DFT results

At the rVV10 level, magnesium tin zinc oxide (MgSn2ZnO4) (space group P4mm, no. 99) shows a computed band gap of 1.36 eV.
According to PBE+D3(BJ), BiSbSTe2 (space group R3m, no. 160) has a lowest optical phonon at the zone centre (negative if imaginary) of 47.17 cm⁻¹.
At the PET-MAD-S 1.6+D3(BJ) (machine-learned potential) level, HgCd3S2Se2 (space group Pmm2) shows a formation energy of -0.66 eV/atom.
According to PBE+D3(BJ), InGa3Se3S (space group P3m1, no. 156) has a lattice constant a of 3.788 Å, a lattice constant c of 15.99 Å, a density of 4.956 g/cm³, a mean distance to the nearest neighbour of 2.489 Å, a shortest distance from In to its first shell of neighbours of 2.609 Å and a longest distance from In to its first shell of neighbours of 2.617 Å.
According to GGA-PBE, cesium gallium niobium bromide (Cs4GaNbBr12) (space group R-3m, no. 166) has a hole mass (harmonic mean over directions) of 2.425 m_e.
At the r²SCAN level, HfSiC2 (space group P3m1, no. 156) (remark: doubtful) shows a formation energy of -0.23 eV/atom.
At the r²SCAN level, cadmium sulfide (CdS) (space group P3m1, no. 156) (ε_biax = +3% in the (0001) plane) shows a strain normal to the (0001) plane of -2.757 %.
According to DFT-LDA, CuGa5Te8 (space group P-42m) (remark: doubtful: it includes the strain energy of another functional's geometry) has a formation energy of -0.25 eV/atom.
According to GFN1-xTB (tight binding), indium gallium nitride (InGa3N4) (space group P3m1, no. 156) has a lowest optical phonon at the zone centre (negative if imaginary) of 58.34 cm⁻¹.
At the r²SCAN level, Ni2AgSn (space group Fm-3m) shows a formation energy of 0.01 eV/atom.
According to GGA-PBEsol, the Li-Mg-Pt compound LiMg2Pt (space group Fm-3m, no. 225) has a formation energy of -0.60 eV/atom.
At the PBE+D3(BJ) level, PbSi4C5 (space group P3m1, no. 156) shows a computed smallest direct gap of 1.085 eV.